First-principles data

When ScAlN2 (P4/nmm) is calculated with r2SCAN meta-GGA, the shear modulus (Hill average) is 176.2 GPa, the Young's modulus (Hill average) is 419.5 GPa, the elastic constant C11 is 465.6 GPa, the elastic constant C12 is 46.84 GPa and the elastic constant C13 is 143.6 GPa. When tetragonal ordered Hf₀.₅Zr₁.₅Ni (P4mm) is calculated with PET-OMat-S (machine-learned potential), the shear modulus (Hill average) is 36.80 GPa, the Young's modulus (Hill average) is 99.89 GPa, the elastic constant C11 is 181.7 GPa, the elastic constant C12 is 80.13 GPa, the elastic constant C13 is 98.88 GPa and the elastic constant C33 is 135.3 GPa. We ran DFT (PBEsol) on tetragonal ordered Mg₀.₈Hg₀.₂O (I4/m) and found that its shear modulus (Hill average) is 80.32 GPa, its Young's modulus (Hill average) is 204.2 GPa, its elastic constant C11 is 229.0 GPa, its elastic constant C12 is 94.13 GPa and its elastic constant C13 is 112.1 GPa. We ran DFT (PBEsol) on tetragonal LuAgF₄ (lutetium silver fluoride) (P4/mmm) and found that its shear modulus (Hill average) is 30.85 GPa, its Young's modulus (Hill average) is 83.22 GPa, its elastic constant C11 is 159.2 GPa, its elastic constant C12 is 80.58 GPa and its elastic constant C13 is 55.79 GPa. When hexagonal CsZnAs (cesium zinc arsenide) (P6̄m2) is calculated with DFT-LDA, the shear modulus (Hill average) is 24.11 GPa, the Young's modulus (Hill average) is 59.74 GPa, the elastic constant C11 is 91.00 GPa, the elastic constant C12 is 31.43 GPa and the elastic constant C13 is 13.27 GPa. When MgGeO3 (R32) is calculated with PET-OMAD-S (machine-learned potential), the shear modulus (Hill average) is 96.65 GPa, the Young's modulus (Hill average) is 246.1 GPa, the elastic constant C11 is 311.5 GPa, the elastic constant C12 is 125.4 GPa, the elastic constant C13 is 106.3 GPa and the elastic constant C33 is 327.3 GPa. We ran PET-OMAD-S (machine-learned potential) on cubic intermetallic NbW (Fd3̄m) and found that its shear modulus (Hill average) is 66.99 GPa, its Young's modulus (Hill average) is 182.3 GPa, its elastic constant C11 is 317.3 GPa, its elastic constant C12 is 167.7 GPa, its elastic constant C44 is 62.24 GPa and its Poisson's ratio (Hill average) is 0.360. When InGa4As5 (Imm2) is calculated with PET-OMat-S (machine-learned potential), the shear modulus (Hill average) is 33.33 GPa, the Young's modulus (Hill average) is 83.66 GPa, the Poisson's ratio (Hill average) is 0.255, the Vickers hardness (empirical estimate) is 5.032 GPa, the longitudinal speed of sound in a polycrystal is 4.451 km/s and the transverse speed of sound in a polycrystal is 2.551 km/s. We ran PET-OMat-S (machine-learned potential) on NaZnBi (P63mc) and found that its shear modulus (Hill average) is 18.07 GPa, its Young's modulus (Hill average) is 45.70 GPa, its elastic constant C11 is 58.76 GPa, its elastic constant C12 is 26.49 GPa, its elastic constant C13 is 18.79 GPa and its elastic constant C33 is 48.32 GPa. When monoclinic Sn₂PbSi₅ (tin lead silicide) (Cm) is calculated with DFT (PBEsol), the shear modulus (Hill average) is 37.79 GPa, the Young's modulus (Hill average) is 94.53 GPa, the highest zone-centre vibration of the computed cell is 476.7 cm⁻¹, the energy of mixing from Sn3Si5 and Pb3Si5 in the Cm structure is 4.271 meV/atom, the Poisson's ratio (Hill average) is 0.251 and the longitudinal speed of sound in a polycrystal is 4.880 km/s. We ran PET-MAD-S 1.6 (machine-learned potential) on Na4GaCl5 (C2/m) and found that its shear modulus (Hill average) is 13.87 GPa, its Young's modulus (Hill average) is 35.20 GPa, its highest zone-centre vibration of the computed cell is 201.0 cm⁻¹, its Poisson's ratio (Hill average) is 0.269, its longitudinal speed of sound in a polycrystal is 4.251 km/s and its transverse speed of sound in a polycrystal is 2.391 km/s. When rhombohedral FrKCl₂ (francium potassium chloride) (R3̄m) is calculated with PET-MAD-S 1.6 (machine-learned potential), the shear modulus (Hill average) is 7.15 GPa, the Young's modulus (Hill average) is 18.47 GPa, the elastic constant C11 is 23.35 GPa, the elastic constant C12 is 8.34 GPa, the elastic constant C13 is 11.44 GPa and the elastic constant C33 is 24.94 GPa. We ran EAM (force field) on Pd5Ag4 (I4/mmm) and found that its shear modulus (Hill average) is 39.20 GPa, its Young's modulus (Hill average) is 108.0 GPa, its elastic constant C11 is 208.7 GPa, its elastic constant C12 is 94.56 GPa, its elastic constant C13 is 132.8 GPa and its elastic constant C33 is 178.9 GPa. We ran GFN1-xTB (tight binding) on BAl3P3As (Pm) and found that its shear modulus (Hill average) is 39.12 GPa, its Young's modulus (Hill average) is 101.3 GPa, its Poisson's ratio (Hill average) is 0.295, its Vickers hardness (empirical estimate) is 5.908 GPa, its longitudinal speed of sound in a polycrystal is 6.897 km/s and its transverse speed of sound in a polycrystal is 3.719 km/s. We ran r2SCAN meta-GGA on scheelite-type barium molybdate (I4₁/a) and found that its shear modulus (Hill average) is 25.90 GPa, its Young's modulus (Hill average) is 68.44 GPa, its elastic constant C11 is 98.05 GPa, its elastic constant C12 is 57.02 GPa, its elastic constant C13 is 45.39 GPa and its elastic constant C33 is 86.79 GPa. We ran PET-MAD-S 1.6 (machine-learned potential) on trigonal intermetallic Y₂Zn₆In (P3̄m1) and found that its shear modulus (Hill average) is 26.00 GPa, its Young's modulus (Hill average) is 69.53 GPa, its elastic constant C11 is 101.3 GPa, its elastic constant C12 is 49.67 GPa, its elastic constant C13 is 55.65 GPa and its elastic constant C33 is 117.8 GPa. We ran GAM on cubic RbPN₂ (Fd3̄m) and found that its shear modulus (Hill average) is 120.0 GPa, its Young's modulus (Hill average) is 293.6 GPa, its elastic constant C11 is 276.4 GPa, its elastic constant C12 is 127.2 GPa and its elastic constant C44 is 165.1 GPa. When CsTlCu2Br3Cl (P1) is calculated with PET-OMAD-S (machine-learned potential), the shear modulus (Hill average) is 3.83 GPa, the Young's modulus (Hill average) is 10.15 GPa, the highest zone-centre vibration of the computed cell is 361.9 cm⁻¹, the energy of mixing from CsTlCu2Cl4 and CsTlCu2Br4 in the I222 structure is -2.33 meV/atom, the Poisson's ratio (Hill average) is 0.326 and the longitudinal speed of sound in a polycrystal is 1.774 km/s. When orthorhombic In₄BSb₅ (Imm2) is calculated with PET-OMAD-S (machine-learned potential), the shear modulus (Hill average) is 21.41 GPa, the Young's modulus (Hill average) is 55.80 GPa, the Poisson's ratio (Hill average) is 0.303, the Vickers hardness (empirical estimate) is 3.233 GPa, the longitudinal speed of sound in a polycrystal is 3.591 km/s and the transverse speed of sound in a polycrystal is 1.909 km/s. When trigonal ordered Mg₁.₅Hg₀.₅MnS₃ (P3m1) is calculated with PET-OMat-S (machine-learned potential) (remark: not the ground state), the shear modulus (Hill average) is 17.44 GPa, the Young's modulus (Hill average) is 47.38 GPa, the elastic constant C11 is 81.32 GPa, the elastic constant C12 is 47.06 GPa, the elastic constant C13 is 41.07 GPa and the elastic constant C33 is 80.56 GPa. When rhombohedral KAlSbH (R3m) is calculated with DFT (PBEsol), the shear modulus (Hill average) is 16.15 GPa, the Young's modulus (Hill average) is 40.55 GPa, the elastic constant C11 is 66.10 GPa, the elastic constant C12 is 23.36 GPa and the elastic constant C13 is 9.45 GPa. When RbNaZnF6 (P312) is calculated with DFT (PBEsol), the shear modulus (Hill average) is 7.75 GPa, the Young's modulus (Hill average) is 20.72 GPa, the elastic constant C11 is 36.01 GPa, the elastic constant C12 is 22.54 GPa, the elastic constant C13 is 14.71 GPa and the elastic constant C33 is 23.35 GPa. We ran DFT (PBEsol) on orthorhombic Al₂B₃N₄P (Imm2) and found that its shear modulus (Hill average) is 173.7 GPa, its Young's modulus (Hill average) is 418.7 GPa, its Poisson's ratio (Hill average) is 0.205, its Vickers hardness (empirical estimate) is 26.23 GPa and its longitudinal speed of sound in a polycrystal is 11.93 km/s. When trigonal NaInZrF₆ (sodium indium zirconium fluoride) (P312) is calculated with PET-MAD-S 1.6 (machine-learned potential), the shear modulus (Hill average) is 7.69 GPa, the Young's modulus (Hill average) is 20.98 GPa, the elastic constant C11 is 42.69 GPa, the elastic constant C12 is 30.96 GPa, the elastic constant C13 is 14.20 GPa and the elastic constant C33 is 35.22 GPa. We ran DFT (PBEsol) on monoclinic intermetallic Sc₅Pd (C2/m) and found that its shear modulus (Hill average) is 36.34 GPa, its Young's modulus (Hill average) is 92.06 GPa, its Poisson's ratio (Hill average) is 0.267, its longitudinal speed of sound in a polycrystal is 5.176 km/s, its transverse speed of sound in a polycrystal is 2.919 km/s and its elastic Debye temperature is 347.7 K. We ran MACE-MPA-0 (machine-learned potential) on TiNb2Co (Imm2) and found that its shear modulus (Hill average) is 32.68 GPa, its Young's modulus (Hill average) is 92.49 GPa, its Poisson's ratio (Hill average) is 0.415, its longitudinal speed of sound in a polycrystal is 5.403 km/s, its transverse speed of sound in a polycrystal is 2.059 km/s and its elastic Debye temperature is 277.4 K. We ran PET-MAD-S 1.6 (machine-learned potential) on In3Ga3As4P2 (P3m1) and found that its shear modulus (Hill average) is 33.41 GPa, its Young's modulus (Hill average) is 84.92 GPa, its elastic constant C11 is 109.7 GPa, its elastic constant C12 is 39.09 GPa, its elastic constant C13 is 32.32 GPa and its elastic constant C33 is 129.7 GPa. When orthorhombic intermetallic Rh₃PtAl₄ (Pmmm) is calculated with PET-OMat-S (machine-learned potential), the shear modulus (Hill average) is 81.15 GPa, the Young's modulus (Hill average) is 212.7 GPa, the Poisson's ratio (Hill average) is 0.310, the longitudinal speed of sound in a polycrystal is 5.670 km/s, the transverse speed of sound in a polycrystal is 2.974 km/s and the elastic Debye temperature is 412.5 K. When tetragonal Cd₂AsCl (I4̄2d) is calculated with PET-OMAD-S (machine-learned potential), the shear modulus (Hill average) is 8.61 GPa, the Young's modulus (Hill average) is 23.80 GPa, the elastic constant C11 is 35.97 GPa, the elastic constant C12 is 30.66 GPa, the elastic constant C13 is 30.81 GPa and the elastic constant C33 is 52.91 GPa. When GaAl2N2Sb (Cm) is calculated with PET-MAD-S 1.6 (machine-learned potential), the shear modulus (Hill average) is 68.72 GPa, the Young's modulus (Hill average) is 174.3 GPa, the Poisson's ratio (Hill average) is 0.268, the longitudinal speed of sound in a polycrystal is 6.483 km/s, the transverse speed of sound in a polycrystal is 3.650 km/s and the elastic Debye temperature is 493.8 K. We ran r2SCAN meta-GGA on monoclinic ordered Ra₂SrSe₂.₅S₀.₅ (C2/m) and found that its shear modulus (Hill average) is 22.81 GPa, its Young's modulus (Hill average) is 57.16 GPa, its highest zone-centre vibration of the computed cell is 187.6 cm⁻¹, its energy of mixing from Ra2SrS3 and Ra2SrSe3 in the Immm structure is 3.500 meV/atom, its Poisson's ratio (Hill average) is 0.253 and its longitudinal speed of sound in a polycrystal is 3.476 km/s. When rhombohedral BaMgTe₂ (barium magnesium telluride) (R3m) is calculated with MACE-MPA-0 (machine-learned potential), the shear modulus (Hill average) is 17.69 GPa, the Young's modulus (Hill average) is 45.92 GPa, the elastic constant C11 is 58.14 GPa, the elastic constant C12 is 28.67 GPa, the elastic constant C13 is 22.57 GPa and the elastic constant C33 is 77.99 GPa.